Formula & Space group & System & Method & Remark & Result & measured \\
\hline
Li-Zn-Ga-Mg compound LiZn$_{2}$GaMg & No. 119 & - & AM05 & - & V/N 19 Å^3/atom & - \\
barium lanthanum tin oxide (BaLaSn$_{2}$O$_{6}$) & No. 225 & - & r²SCAN & - & ΔH$_{f}$ -2.4 eV per atom & - \\
InAl$_{4}$As$_{4}$Sb & No. 160 & - & GGA-PBEsol & without LO-TO splitting & top zone-centre optical mode 372 cm-1 & - \\
beryllium selenide & No. 136 & -1% uniaxial strain parallel to [001] & GGA-PBEsol & - & V/N 18 Å^3/atom & - \\
lithium lutetium ruthenium oxide (LiLu$_{2}$RuO$_{6}$) & No. 14 & - & GGA-PBEsol & - & ΔH$_{f}$ -2.5 eV per atom & - \\
Zr$_{2}$N$_{2}$Se & No. 164 & - & GGA-PBEsol & - & frequency of the lowest Γ-point optical mode (negative values denote imaginary frequencies) 128.9 cm-1; directionally averaged lattice thermal conductivity κ$_{L}$ at 300 K 15.87 W/(m·K); κ$_{lat}$ ⊥ c at 300 K 18.46 W/(m·K); κ$_{L}$ along the c axis at 300 K 10.67 W/(m·K); mean phonon thermal conductivity κ$_{ph}$ at 300 K, excluding phonon-isotope scattering 17.32 W/(m·K) & - \\
Sr-Pt-Ag compound SrPt$_{2}$Ag$_{3}$ & No. 191 & - & SevenNet-l3i5 (machine-learned potential) & - & elastic constant C$_{44}$ 39.51 GPa; VRH Poisson's ratio 0.324; speed of sound (longitudinal, polycrystalline) 3.532 km/s; polycrystalline transverse sound velocity 1.804 km/s; θ$_{D}$^el 218.0 K & - \\
sodium gallium arsenide (NaGaAs) & No. 12 & at 6 GPa & LDA & - & calculated VBM–CBM gap 0.4 eV & - \\
NaBC & P63/mmc & - & r²SCAN & - & ΔH$_{f}$ -0.2 eV per atom & - \\
β-SeO2 & Pmc21 & - & evGW@r2SCAN & - & calculated VBM–CBM gap 6.4 eV & - \\
Al5PAsSb3 & Imm2 & - & N12 & - & calculated VBM–CBM gap 1.1 eV & - \\
K2SiGeH6 & Pm & - & PBEsol+D3 & - & ΔH$_{f}$ -0.2 eV per atom & - \\
zirconium tantalum vanadium nitride (Zr$_{2}$TaVN$_{4}$) & No. 156 & - & GGA-PBEsol & - & ρ(300 K) 65 μΩ-cm & - \\
Cd$_{3}$ZnS$_{3}$Te & No. 6 & (010) biaxial strain, ε = +0.5% & HSE & - & V/N 26 Å^3/atom & - \\
BaMg3S4 & P63/mmc & - & GGA-PBEsol & - & calculated VBM–CBM gap 1.9 eV & - \\
Ti-W-Al compound Ti$_{2}$WAl$_{3}$ & No. 65 & - & PET-MAD-S 1.6 (machine-learned potential) & - & shear modulus (VRH average) 66.68 GPa; polycrystalline Young's modulus (Hill) 170.4 GPa; VRH Poisson's ratio 0.278; speed of sound (longitudinal, polycrystalline) 5.839 km/s; polycrystalline transverse sound velocity 3.238 km/s; θ$_{D}$^el 428.9 K & - \\
Ta-Pd compound Ta$_{3}$Pd$_{2}$ & No. 139 & (001) plane strained biaxially by +2%, remaining dimensions unchanged & r2SCAN-L & - & density of electronic states g(E) within roughly 0.2 eV on either side of the Fermi level 0.762 states/eV per atom; total energy per atom referenced to zero strain 17.67 meV atom⁻¹; mean in-plane stress σ$_{∥}$ (positive = tensile) 8.353 GPa & - \\
cesium rubidium calcium phosphide (CsRbCa$_{2}$P$_{2}$) & No. 99 & - & GGA-PBEsol & without LO-TO splitting & top zone-centre optical mode 246 cm-1 & - \\
BaCaIrAgN & Imma & - & rev-vdW-DF2 & doubtful: it includes the strain energy of another functional's geometry & ΔH$_{f}$ -0.5 eV per atom & - \\
K$_{2}$ZnGeCl$_{6}$ & No. 146 & (10$\bar{1}$0) biaxial strain, ε = +3% & GGA-PBEsol & - & frequency of the lowest Γ-point optical mode (negative values denote imaginary frequencies) 30.35 cm-1 & - \\
ordered CdS$_{0.8}$Te$_{0.2}$ & No. 156 & - & GW (G₀W₀@r2SCAN) & - & calculated VBM–CBM gap 0.6 eV & CdS0.8Te0.2 (alloy): optical gap 2.0 eV (film, direct allowed transition, Tauc plot) \\
ordered Si$_{0.5}$Ge$_{0.5}$ & No. 146 & at 7.5 GPa & r²SCAN & - & lattice constant a 9.350 angstrom; unit-cell parameter c 5.727 angstrom; theoretical density 4.628 g/cm³; nearest-neighbor distance averaged over all atoms 2.345 angstrom; minimum first-shell distance around Ge 2.346 angstrom; maximum distance from Ge to its first-shell neighbors 2.416 angstrom & - \\
h-boron nitride & - & +3.6% shear, axes [11$\bar{2}$0] and [0001] & TASK & - & calculated VBM–CBM gap 5.8 eV & unstrained BN (hexagonal, P63/mmc): band gap 6.4 eV (approximate) \\
Mg-Sc-Ag compound MgSc$_{3}$Ag$_{2}$ & No. 123 & in the unit cell of MgSc$_{3}$Pd$_{2}$ & PET-MAD-S 1.6 (machine-learned potential) & - & frequency of the lowest Γ-point optical mode (negative values denote imaginary frequencies) 80.94 cm-1 & - \\